## Pb2CdS3 in P-3m1, neutral Cd vacancy (V_Cd), 24-atom supercell, referenced to the pure elements
HSE results
remark: doubtful: it includes the strain energy of another functional's geometry
formation enthalpy: 2.7 eV

## Cd2Zn3S2Se3 in Cm, neutral Zn vacancy (V_Zn) (next to 3 S and 1 Se), 30-atom supercell, referenced to the pure elements
OFR2 results
remark: doubtful: it includes the strain energy of another functional's geometry
formation enthalpy: 3.7 eV

## Si4GeSn3 in P3m1, neutral Ge vacancy, 32-atom cell, from the pure elements
GGA-PBEsol results
formation enthalpy: 1.2 eV

## TiMoSeTe3 in P-1, neutral Se vacancy (V_Se), 24-atom supercell, referenced to the pure elements
HSE results
remark: doubtful: it includes the strain energy of another functional's geometry
formation enthalpy: 2.2 eV